DFT results

Within WC, Mg2SiGeAs4 in I-4 is found to have an elastic constant C13 of 50.12 GPa, an elastic constant C33 of 66.70 GPa, an elastic constant C44 of 38.09 GPa, a Poisson's ratio (Hill average) of 0.312, a longitudinal speed of sound in a polycrystal of 4.935 km/s and a transverse speed of sound in a polycrystal of 2.581 km/s. Within r²SCAN+rVV10, ZrSnSe3Te in P3m1 (on the lattice of ZrTiSe3Te) is found to have a density of states within about 0.2 eV of the Fermi level of 0.221 states/eV per atom.